First-principles data

Crystal; Space group; System; Functional; Remark; Result
tetragonal CaZn4Si3; P4/mmm, no. 123; neutral Si-site vacancy (V_{Si}) (8-fold site), 32-atom supercell; r²SCAN; -; electronic density of states near the Fermi level (within about 0.4 eV) 0.202 states/eV per atom
Ca2MgPd3Sb4; P-4m2; neutral Sb interstitial, 30-atom cell; r2SCAN-L; -; electronic density of states near the Fermi level (within about 0.4 eV) 0.358 states/eV per atom
orthorhombic Ta2NbWSe8; Pmm2, no. 25; -; r2SCAN-L; -; electronic density of states near the Fermi level (within about 0.4 eV) 0.561 states/eV per atom
rhombohedral La8SnBi4Te3; R-3m, no. 166; Bi-site In (In_{Bi}) (site 1 of 2), on 1 of 8 sublattice sites; GGA-PBEsol; -; electronic density of states near the Fermi level (within about 0.4 eV) 0.402 states/eV per atom
tetragonal Co2AuS4; I4_1/amd, no. 141; -; r²SCAN; -; electronic density of states near the Fermi level (within about 0.4 eV) 0.423 states/eV per atom
tetragonal Hf4CuZn; P4/mmm, no. 123; Cu-site Pt (Pt_{Cu}), on 1 of 4 sublattice sites; BEEF-vdW; -; electronic density of states near the Fermi level (within about 0.4 eV) 0.670 states/eV per atom
Mg4In2N; I41/amd; neutral Mg vacancy (11-fold site), 28-atom cell; HSE; -; electronic density of states near the Fermi level (within about 0.4 eV) 0.219 states/eV per atom
hexagonal Zr5AlSn3; P6_3/mcm, no. 193; Al-site Pb (Pb_{Al}), on 1 of 4 sublattice sites; AM05; -; electronic density of states near the Fermi level (within about 0.4 eV) 0.660 states/eV per atom
monoclinic NbV5; P2/m, no. 10; -; WC; -; electronic density of states near the Fermi level (within about 0.4 eV) 1.564 states/eV per atom
triclinic Ti2V8GeSi5; P1, no. 1; neutral H in an interstitial position (H_{i}), 32-atom supercell; LDA; -; electronic density of states near the Fermi level (within about 0.4 eV) 0.785 states/eV per atom
monoclinic Ga7AlN6P2; Cm, no. 8; P-site Si (Si_{P}) (next to 1 Al and 3 Ga), on 1 of 4 sublattice sites; GGA-PBEsol; -; electronic density of states near the Fermi level (within about 0.4 eV) 0.049 states/eV per atom
BaNbP2O8; P-3m1; -; HSE; -; electronic density of states near the Fermi level (within about 0.4 eV) 0.235 states/eV per atom
Pd7SnP2Te2; I4/mmm; S substituting for P, 25% S; TM; -; electronic density of states near the Fermi level (within about 0.4 eV) 0.434 states/eV per atom
HfZrGe2As2; P4mm; Sb substituting for As (5-fold site), 1 in 8; r2SCAN+rVV10+SOC; -; electronic density of states near the Fermi level (within about 0.4 eV) 0.312 states/eV per atom
tetragonal NbCrN; P4/nmm, no. 129; -; optB88-vdW; -; electronic density of states near the Fermi level (within about 0.4 eV) 0.397 states/eV per atom
PtNi3GeSi3; R3; -; LDA; -; electronic density of states near the Fermi level (within about 0.4 eV) 0.403 states/eV per atom
orthorhombic LaNi3Zn2; Cmcm, no. 63; -; HSE; -; electronic density of states near the Fermi level (within about 0.4 eV) 0.426 states/eV per atom
monoclinic CaNi2Ga; C2/m, no. 12; -; r²SCAN; -; electronic density of states near the Fermi level (within about 0.4 eV) 0.507 states/eV per atom
tetragonal TaW4Ge2Si8; I4/mmm, no. 139; Ge-site Ga (Ga_{Ge}), Ga doping level: 25%; SG4; -; electronic density of states near the Fermi level (within about 0.4 eV) 0.197 states/eV per atom
AuCu3-type UPb3; Pm-3m, no. 221; Pb-site Ge (Ge_{Pb}), on 1 of 24 sublattice sites; GGA-PBEsol; not the ground state; "electronic density of states near the Fermi level (within about 0.4 eV) 1.972 states/eV per atom; spin polarisation near the Fermi level 62.33 %; net μ_spin per cell 19.5 μB; largest atomic spin magnetic moment 2.247 μB"
rhombohedral Zr6NO; R-3, no. 148; -; GGA-PBEsol; -; electronic density of states near the Fermi level (within about 0.4 eV) 0.703 states/eV per atom
trigonal HfZrS3Te; P-3m1, no. 164; neutral Zr-site vacancy (V_{Zr}), 36-atom supercell; MS0; -; electronic density of states near the Fermi level (within about 0.4 eV) 0.168 states/eV per atom
rhombohedral Mg3Rh3In; R-3m, no. 166; Rh-site Co (Co_{Rh}), Co doping level: 16.7%; LAK; -; electronic density of states near the Fermi level (within about 0.4 eV) 0.436 states/eV per atom
tetragonal Y5RhAu4; P4/mmm, no. 123; -; HSE; -; electronic density of states near the Fermi level (within about 0.4 eV) 0.498 states/eV per atom